Si-alloyed polar Pca2₁ ZrO2 with Si on 6.25% of cation sites, film orientation (001), -3% biaxial strain, Zr30Si2O64 simulation cell, one quasi-random structure
functional: r2SCAN+rVV10
density: 6.085 g/cm³
effective polar phonon frequency: 325 cm-1

orthorhombic (Pca2_1) Hf0.5Zr0.5O2(001) ferroelectric capacitor with W(110) electrodes at zero bias, 8 cation planes thick, ordered alloy, bcc W strained to fit the film, abrupt single-domain model, polarization counted from cubic fluorite, with Al in place of all the outermost cations and 1/2 O removed for each outermost cation at its top interface, polarized toward the top interface, planes counted from the interface that the polarization points away from
functional: r2SCAN+rVV10
remark: not checked against measurements
density of states at the Fermi level in cation plane 7: 0.011 per eV per cation
density of states at the Fermi level in cation plane 8: 0.036 per eV per cation

diamond cubic Si [Fd-3m], Mn on Si's site, neutral, 3 unpaired electrons
functional: HSE06 (partly with r2SCAN force constants) + T-matrix and Boltzmann transport
remark: the same calculation in r2SCAN missed its lab check; leaves out scattering by the defect's spin or reorientation; rough, as it's largely extrapolated to long waves; rough, as its electronic state depends on the k-points
lattice thermal conductivity at 300 K (1e21 defects/cm³): 12.0 W/(m K)

gas-phase dissociative electron attachment e⁻ + MoCl2(NMe2) → MoCl(NMe2)⁻ + Cl
functional: PBE0-D3(BJ)//ωB97X-D3(BJ)
remark: not checked against measurements; a ground state's spin is unsure
thermochemical threshold energy at 0 K: 3.23 eV

hydroxylated monoclinic HfO2(-111), with 2.3 terminal OH and 2.3 bridging OH per nm², Hf atom (bonded to 4 Br, and to 2 O of the surface) of intact adsorbed HfBr4, coverage 0.76 per nm²
functional: PBEsol ΔSCF on r2SCAN+rVV10 geometries
remark: its lab check passed, but had no case like this; its calibration, in a metal, may not carry over; at best metastable, as a reacted form is lower; a bond of the surface opens; less sure for a transition metal in a compound
core-level Hf 4f7/2 binding energy (from the vacuum level of the adsorbate-free surface, calibrated to one measured line): 21.70 eV

Si2Ti [Fddd], migration of the B interstitial, minimum-D direction [001], a = shortest axis, c = longest axis
functional: PBEsol + harmonic transition-state theory on rescaled r2SCAN geometries and vibrations
remark: not checked against measurements
log10 of the diffusivity in m²/s (100 °C): -32.6
log10 of the diffusivity in m²/s (400 °C): -20.7
log10 of the diffusivity in m²/s (800 °C): -15.2
activation energy of diffusion (Arrhenius slope at 400 °C): 1.97 eV
log10 of the diffusion prefactor D0 in m²/s (400 °C): -6.0

GaInO4Zn [P2/m], Zn-on-Ga antisite paired with a Li atom occupying a Zn lattice site, ordered cation distribution, stable (not metastable) configuration for each charge state
functional: r2SCAN
remark: the supercell may bias an open shell's anisotropy; not checked against measurements
lowest principal value of the elastic dipole (positive if it expands the crystal) (charge -1, Fermi level at the valence band top): -1.8 eV
middle principal value of the elastic dipole (positive if it expands the crystal) (charge -1, Fermi level at the valence band top): 1.4 eV
highest principal value of the elastic dipole (positive if it expands the crystal) (charge -1, Fermi level at the valence band top): 1.7 eV

methylated a-SiO2 representing SiOCH, with surface densities of 2.8 nm⁻² for Si-CH3 and 1.4 nm⁻² for OH, methanethiol adsorbed, A = 1.45 nm² per cell
functional: transition-state theory on optB88-vdW//r2SCAN+rVV10
remark: not checked against measurements; one patch of a glass that a learned potential made; the slab may have a lower form
Arrhenius activation energy of molecular desorption (250 °C): 0.55 eV
log10 of the rate constant of molecular desorption in s⁻¹ (150 °C): 9.0
log10 of the rate constant of molecular desorption in s⁻¹ (250 °C): 10.3
log10 of the rate constant of molecular desorption in s⁻¹ (350 °C): 11.1
log10 of the rate constant of molecular desorption in s⁻¹ (450 °C): 11.7

N2/porous graphene (one molecule, free-standing sheet, fused two-ring C10 unit removed, 8 rim atoms with one H each)
functional: rev-vdW-DF2 on r2SCAN+rVV10 geometries
remark: r2SCAN+rVV10 missed its lab check on the few such cases measured; partly strain, at r2SCAN+rVV10's lattice constant
energy relative to the free gas (at the transition state for passing through): 0.194 eV
barrier to pass through the sheet from its physisorption well: 0.31 eV

amorphous Si3N4 with surface densities of 4.3 NH2 and 4.3 NH per nm², reaction N-H* + AlMe3 → N-AlMe2* + CH4 (AlMe3 = trimethylaluminium), 1.16 nm² supercell, gas pressure 10 Pa
functional: transition-state theory on ωB97M-V//r2SCAN+rVV10
remark: r2SCAN+rVV10 missed its lab check on sticking probabilities; its edge-sharing tetrahedra may be unusually reactive; one patch of a glass that a learned potential made; the slab has a lower form
Arrhenius activation energy of the reaction from the adsorbed state (250 °C): 1.09 eV
log10 of the rate constant of the reaction from the adsorbed state in s⁻¹ (250 °C): 2.0
log10 of the reverse rate constant in s⁻¹ (250 °C): -0.1
log10 of the reaction probability per collision (250 °C): -2.1

joint attack of aqueous HF and H3O⁺ on cluster-modeled low-k organosilicate (Si(CH3)2F-OSiH3) with Si-O bond rupture, extra explicit H2O: 3, etchant: 1 mol/L, preassociated, pathway: direct, no adduct
functional: ωB97M-V/SMD//B3LYP-D4
remark: this method missed its lab check; a lower path may exist
Gibbs energy barrier at 25 °C (largest rise from the reactants or any minimum reached first): 87.5 kJ/mol
log10 of the Eyring rate per bond in s⁻¹ (25 °C, 1 mol/L of preassociated etchant): -2.5

O* + NH* → N* + OH* on Ir(111)
functional: rev-vdW-DF2
N-H distance in the transition state (breaking bond): 1.25 Å
H-O distance in the transition state (forming bond): 1.32 Å
magnitude of the transition state's imaginary frequency (rigid slab): 1531 cm-1
net Bader charge on the adsorbate in the transition state: -1.20 e
zero-point correction to the forward barrier: -0.14 eV

a-HfO2 between two TiN(001) contacts (5.2 extra O/nm²), Hf atom (bonded to 5 O at 1.88 to 2.15 Å; bonded to the added O; 3.4 Å into the amorphous HfO2 from the electrode's outer plane) at interstitial O (4.3 Å into the amorphous HfO2 from the electrode's outer plane) in a stack
functional: r2SCAN ΔSCF
remark: atoms' shifts narrowly missed their lab check; one small model of the interface; the stack has a lower, rebuilt form; includes a wider rearrangement of the stack; atoms move off their sites; the oxide's binding energies are probably too high
difference of the Hf 4f binding energy from that of gaseous HfF4 (the solid's counted from the Fermi level, and the gas's from the vacuum level): -9.41 eV

dissociation of OsF3 into OsF2 and F in the gas phase
functional: ωB97M-V//ωB97X-D3(BJ)
remark: not checked against measurements
bond dissociation energy at 0 K: 3.80 eV

Al6Re [Cmcm], Re-on-Al antisite, the 8f Al site
functional: r2SCAN + dilute-defect thermodynamics
remark: not checked against measurements
effective formation energy at low temperature (stoichiometric crystal): 1.86 eV

the gas-phase reaction Sn(iPr-amd)2 + H2O → Sn(OH)(iPr-amd) + HiPr-amd, iPr-amd: N,N'-diisopropylacetamidinato
functional: ωB97M-V
magnitude of the transition state's imaginary frequency: 402 cm-1
O-H distance in the transition state (breaking bond): 1.123 Å
Sn-N distance in the transition state (breaking bond): 3.215 Å
N-H distance in the transition state (forming bond): 1.387 Å
Sn-O distance in the transition state (forming bond): 2.314 Å

oxygen vacancy with incorporated sulfur near the interface between amorphous SiO2 and the amorphous InGaZnO4 beneath it, z = 0.8 Å into amorphous InGaZnO4, with z = 0 at interface 1
functional: HSE06
remark: one site in one model; a lower structure may be missing; not checked against measurements
binding energy (positive if bound) relative to a free S atom (charge +2 before and after): 2.12 eV
binding energy (positive if bound) relative to a free S atom (Fermi level at the CBM of amorphous InGaZnO4): 3.76 eV

wurtzite GaN with Sc on 58.3% of the cation sites, stress-free, one quasi-random Sc28Ga20N48 cell, lowest unconstrained path found for polarization reversal in 48 formula units
functional: HSE06 on r2SCAN+rVV10 geometries
calculated band gap (at the transition state): 2.58 eV

gaseous ZrCp(OH)2, name: (cyclopentadienyl)dihydroxozirconium
functional: binary-encounter-Bethe (BEB) theory on Hartree-Fock orbitals with an ωB97M-V threshold
remark: not checked against measurements; Hartree-Fock's electronic state may differ from DFT's
peak total electron-impact ionization cross section: 18.9 Å²
electron energy at the peak of the ionization cross section: 77 eV

wurtzite GaN, N self-interstitial paired with a B atom occupying a Ga lattice site, charge 0, spin 1/2, about Cs symmetry, nucleus: N with 1 N at 1.35 Å and 3 Ga at 1.94 to 2.01 Å, 1.35 Å from the atom with the most spin
functional: r2SCAN on HSE06 geometries
remark: in a test radical the isotropic part was over 25% off the all-electron value
isotropic ¹⁴N hyperfine coupling a: 14.6 MHz
axial ¹⁴N hyperfine coupling b (A∥ = a + 2b): 12.3 MHz

on-surface decomposition Al(N(CH3)3)* → Al* + N(CH3)3* over Al/Ir-terminated IrAl(110)
functional: rev-vdW-DF2
remark: this method puts whole depositions too far uphill
reaction energy (each species adsorbed separately): 0.47 eV

lone Cu adatom on the Bi-alloyed W(110) surface, with Bi in 25% of top-layer sites
functional: PBEsol
remark: the same calculation in r2SCAN+rVV10 missed its lab check on metal adatoms; the adatom is metastable, as it's lower once it enters or rearranges the surface; the added element's arrangement is assumed
adsorption energy from the free atom (negative if bound): -3.476 eV

amorphous InGaZnO_x (In/Ga/Zn molar ratio 1/4/1), O atom (bonded to 3 Ga; to 4 Ga without the defect; 2.56 Å from the defect) at an O vacancy (charge +2; the missing O was bonded to 2 In and 1 Ga; nearest metals Ga at 2.2 Å, In at 2.5 Å, In at 2.6 Å, Ga at 3.1 Å and In at 3.4 Å)
functional: r2SCAN
remark: such values missed their lab check; a learned potential made the glass
quadrupole coupling C_Q of ¹⁷O: 5.35 MHz
field-gradient asymmetry η: 0.38

elementary step Mo(CH2CHCHCH2)* + * → Mo(CH2CHCCH2)* + H* on Mo(110)
functional: harmonic transition-state theory on optB88-vdW//rev-vdW-DF2
remark: the same calculation in rev-vdW-DF2 missed its lab check on barriers; a bond is so stretched that an adsorbate may be little more than its pieces
log10 of the backward rate constant in s⁻¹ (300 °C, per site at unit coverages): 4.0